First-principles data

NaMnSi2O6 (space group C2/c) | BLYP | magnetization M: 0.40 μB per atom
IrIn3 (space group P42/mnm), Tl substituting for In (2-fold site), 1 in 24 | DFT-PBEsol | density of states within about 0.4 eV of the Fermi energy: 0.313 states/eV per atom
CaTl2Br4 (space group #2), neutral H in an interstitial position (H_i), 35 atoms per supercell, pure elements as reference | DFT-HSE06 (remark: doubtful: it includes the strain energy of another functional's geometry) | defect formation enthalpy ΔHf: 2.99 eV
V4AuSiC2 (space group P-6m2), (11-20) surface, 7.3 Å film | rMS-RPBEl (remark: doubtful: it includes the strain energy of another functional's geometry) | surface energy: 2.61 J/m²
La2Sn2O7 (space group Fd-3m), Fe substituting for Sn, 1 in 8 | PBEsol+DMFT | largest long-lived d-shell local moment in the paramagnetic state: 3.922 Bohr magnetons | maximum short-time (τ = 0) d-shell moment: 4.032 Bohr magnetons
LaBiO4 (space group C2/c), (001) surface, 10.3 Å film | SCAN+rVV10 | CBM depth below vacuum: 4.77 eV
cubic Laves phase TiCo2, Zn on the Ti site (Zn_Ti), 1 out of 8 | DFT-PBEsol | density of states within about 0.4 eV of the Fermi energy: 1.389 states/eV per atom
Pb4SSe3 (space group #12) | SCAN (remark: doubtful) | hole eff. mass (directional harmonic avg.): 0.135 m_0
MgZrRuRh (space group #216), (110) facet, slab thickness = 6.7 Å | HSE03 | calculated band-gap energy: 0.00 eV
Ba2SeTe (space group #123), (110) facet, slab thickness = 16.9 Å | HISS+SOC | calculated band-gap energy: 2.52 eV
LaMn3Ge2 (space group #194) | DFT-PBEsol | magnetization M: 0.87 μB per atom
V5MoMn4 (space group #123), (101) facet, slab thickness = 11.3 Å | DFT-HSE06 | work function: 3.93 eV
Nb5Mo4 (space group #139), (101) facet, slab thickness = 12.1 Å | PET-MAD-S 1.6 (machine-learned potential) | surface energy: 2.82 J/m²
NiAuSnSb (space group #156) | DFT-r2SCAN | density of states within about 0.2 eV of the Fermi energy: 0.412 states/eV per atom | ⟨vF⟩: 7.348 10⁵ m/s
Sc6SeS5 (space group #12), (010) facet, slab thickness = 5.5 Å | SG4 | density of states within about 0.2 eV of the Fermi energy: 0.636 states/eV per atom
Al2NP (space group #160), (11-20) facet, slab thickness = 3.5 Å | DFT-HSE06 | CBM depth below vacuum: 2.84 eV
Ba2Ru2AsPF2 (space group #74) | DFT-r2SCAN | volume per atom: 20.0 Å3/atom
Zr2Co (space group #140), Ti on the Zr site (Ti_Zr), 1 out of 16 | HISS | density of states within about 0.4 eV of the Fermi energy: 0.681 states/eV per atom
AuO (space group #15), neutral vacancy on the Au sublattice (V_Au) (next to 2 O), 32-site supercell, μ_O at the O-rich limit | DFT-r2SCAN | defect formation enthalpy ΔHf: 0.42 eV
Co4Ni3 (space group #71), (110) facet, slab thickness = 10.0 Å | DFT-r2SCAN | surface energy: 2.25 J/m²
Ti2HgCl4 (space group #12) | rVV10 | bulk modulus K: 21 GPa
PdAu4Ag3 (space group I4/mmm), (100) surface, 10.1 Å film | DFT-HSE06 (remark: doubtful: it includes the strain energy of another functional's geometry) | surface energy: 0.97 J/m²
Ti6Al7 (space group #166), Zn on the Al site (Zn_Al) (6-fold site), 1 out of 28 | DFT-r2SCAN | a: 5.136 Å | c: 27.30 Å | mean dopant-site bond length (CN = 6): 2.564 Å | relative change in volume per atom: -0.258 %
Au4Si (space group C2221) | HSE12s | calculated band-gap energy: 0.00 eV